First-principles data

Task: estimate the DFT (r2SCAN) result for ZnGaPS (R3m) (temperature: 300, grain: 20).
Answer: lattice thermal conductivity along c at 300 K by the Boltzmann equation in r2SCAN 33.10 W/(m K)

Q: What does HSE06 with spin-orbit coupling give for MoSi2 (P63/mmc)?
A: The narrowing of HSE06's band gap by spin-orbit coupling is 0.00 eV.

Task: estimate the r2SCAN+rVV10 result for Cs2In2TeS3 (C2/c).
Answer: bulk modulus 22 GPa

Q: What does DFT (r2SCAN) give for the (10-14) surface of CaTiO3 (R-3c)?
A: The surface energy is 1.18 J/m2.